Simulation summary

PET-OMat-S (machine-learned potential) predicts that Nb₃TiN₄ (space group P-6m2) has an elastic stiffness coefficient c44 of 174.3 GPa.
rev-vdW-DF2 gives WMo₃Se₈ (space group Pmm2) a unit-cell parameter a of 3.303 angstrom, a b of 13.04 angstrom, a unit-cell edge length c of 5.721 angstrom, a density ρ of 7.438 g/cc, a mean distance to the closest neighbouring atom of 2.541 angstrom and a min. Mo–1NN distance of 2.539 angstrom.